Crystal; Space group; System; Method; Remark; Result
amorphous gallium-zinc oxide (1:5 Ga:Zn); -; "Zn atom (bonded to 4 O; 3.69 Å from the defect) at interstitial H (charge -1; as a hydroxyl; nearest metals Ga at 2.4 Å, Zn at 2.4 Å, Zn at 2.8 Å, Zn at 3.0 Å and Zn at 3.1 Å)"; HSE06 on r2SCAN geometries; "such values missed their lab check; a learned potential made the glass; metals trap two of the electrons, and in HSE06 such forms are almost never as stable as charge +1; includes a lasting rearrangement of the glass"; ⁶⁷Zn NMR quadrupolar coupling parameter C_Q 8.9 MHz
rhodium silicide; Pnma; Li dissolved, element-rich limits at μ_i = μ_i(pure element) or where a vacancy formation energy reaches zero, other compounds neglected; optB86b-vdW on r2SCAN geometries; the same calculation in r2SCAN missed its lab check; "Rh-rich equilibrium activation enthalpy of diffusion via V_Si, with its most stable site as the zero of energy 2.02 eV; Q (V_Si mechanism, equilibrium, Si-rich, from the most stable site) 5.24 eV"
Ti2AlC; P63/mmc; Au migration by the interstitial mechanism; PBEsol on r2SCAN geometries; not checked against measurements; "in-plane migration barrier, (001) plane 0.28 eV; upper-bound activation energy for migration in three dimensions 8.57 eV; dissolution energy of Au at the rate-limiting saddle point (reference: bulk gold) 0.45 eV"
Si(110) surface capped with one H per outermost atom and then modified by adding HCl at an areal density of 3.2 nm⁻²; -; recoil ejection of SiHCl2 from the surface, COM kick to SiHCl2 along the outward normal, E_recoil = 5.125 eV, 1 Si-Si bond to slab, group's Si at depth 1.43 Å from topmost atom, A_cell = 1.25 nm², T = 0 K, one run; r2SCAN molecular dynamics; -; "force on SiHCl2 at 18.39 fs (positive back toward the surface) 1.97 eV/Å; force on SiHCl2 at 35.99 fs (positive back toward the surface) 2.08 eV/Å; force on SiHCl2 at 55.79 fs (positive back toward the surface) 1.92 eV/Å; force on SiHCl2 at 82.19 fs (positive back toward the surface) 1.76 eV/Å; force on SiHCl2 at 117.39 fs (positive back toward the surface) 1.71 eV/Å"